First-principles data

When caesium borohydride (F-43m) is calculated with r2SCAN, the shear elastic modulus is 6 GPa and the elastic modulus is 16 GPa.
We ran r2SCAN on La5Al12 (Pmmm) and found that its shear elastic modulus is 46 GPa and its elastic modulus is 113 GPa.
When V3Te (Pm-3n) is calculated with r2SCAN, the shear elastic modulus is 107 GPa and the elastic modulus is 270 GPa.
We ran r2SCAN on MnHf2MoN2 (P4mm) and found that its shear elastic modulus is 125 GPa and its elastic modulus is 310 GPa.
When Cu3Zn2Ga3S8 (P-4) is calculated with r2SCAN, the shear elastic modulus is 38 GPa and the elastic modulus is 100 GPa.
We ran r2SCAN on ScFe3Al2 (C2/m) and found that its shear elastic modulus is 33 GPa and its elastic modulus is 90 GPa.
When MnAl3PS4 (P3m1) is calculated with r²SCAN+rVV10, the shear elastic modulus is 28 GPa and the elastic modulus is 72 GPa.
When CaLaCo2N2 (P-4m2) is calculated with r2SCAN, the shear elastic modulus is 55 GPa and the elastic modulus is 142 GPa.
When NiMnSc2O6 (P21/c) is calculated with r²SCAN+U, the shear elastic modulus is 95 GPa and the elastic modulus is 246 GPa.
We ran r2SCAN on FeGeO3(OH) (Cc) and found that its shear elastic modulus is 104 GPa and its elastic modulus is 262 GPa.
We ran r2SCAN on Mn2GaAl (I4/mmm) and found that its shear elastic modulus is 76 GPa and its elastic modulus is 183 GPa.
We ran PBEsol on HfTa2W2B4C3 (P-6m2) and found that its shear elastic modulus is 257.6 GPa and its elastic modulus is 614 GPa.
When W3Te2S12 (P1) is calculated with r²SCAN+D4, the shear elastic modulus is 16 GPa and the elastic modulus is 39 GPa.
When HgMnGeO4 (Pnma) is calculated with r²SCAN+U+rVV10, the shear elastic modulus is 43.3 GPa and the elastic modulus is 117 GPa.
When Ti4Mn2Ge5 (Ibam) is calculated with r2SCAN, the shear elastic modulus is 88 GPa and the elastic modulus is 212 GPa.
We ran r2SCAN on NdFeSi (P4/nmm) and found that its shear elastic modulus is 39 GPa and its elastic modulus is 101 GPa.
When lithium iron(III) pyrophosphate (P1) is calculated with r²SCAN+U, the shear elastic modulus is 37 GPa and the elastic modulus is 96 GPa.
When Cu4O3 (I41/amd) is calculated with r²SCAN+U+rVV10, the shear elastic modulus is 20 GPa and the elastic modulus is 57 GPa.
We ran PBEsol on Fe15Ni17 (R-3m) and found that its shear elastic modulus is 86 GPa and its elastic modulus is 227 GPa.
When Li3MnO4 (Pmn21) is calculated with r²SCAN+U, the shear elastic modulus is 35 GPa and the elastic modulus is 90 GPa.
We ran r²SCAN+rVV10 on copper magnesium tin sulfide (I-42m) and found that its shear elastic modulus is 26 GPa and its elastic modulus is 69 GPa.
When vanadium dioxide (P21/c) is calculated with r2SCAN, the shear elastic modulus is 66 GPa and the elastic modulus is 175 GPa.
When BaMnO2 (Imma) is calculated with r2SCAN, the shear elastic modulus is 58 GPa and the elastic modulus is 141 GPa.
When Mg5VO6 (P-3m1) is calculated with r2SCAN, the shear elastic modulus is 130 GPa and the elastic modulus is 312 GPa.
When ThScAu2InSn (P3m1) is calculated with r2SCAN, the shear elastic modulus is 44 GPa and the elastic modulus is 113 GPa.
We ran r²SCAN+U on Li4Ni3Pd3Nb2O16 (C2/m) and found that its shear elastic modulus is 66 GPa and its elastic modulus is 171 GPa.
We ran r2SCAN on PdGe2 (Pnnm) and found that its shear elastic modulus is 47 GPa and its elastic modulus is 125 GPa.
We ran r2SCAN on Al4Nb3O13F (P3) and found that its shear elastic modulus is 104 GPa and its elastic modulus is 267 GPa.
We ran r2SCAN on Nb4V3Mn11 (P-3m1) and found that its shear elastic modulus is 87 GPa and its elastic modulus is 190 GPa.
When YReFe2B2 (R-3m) is calculated with r2SCAN, the shear elastic modulus is 106 GPa and the elastic modulus is 262 GPa.
We ran r²SCAN+rVV10 on B4CN4 (R-3c) and found that its shear elastic modulus is 99 GPa and its elastic modulus is 242 GPa.
When Li2MnPd3 (R-3m) is calculated with r2SCAN, the shear elastic modulus is 34 GPa and the elastic modulus is 91 GPa.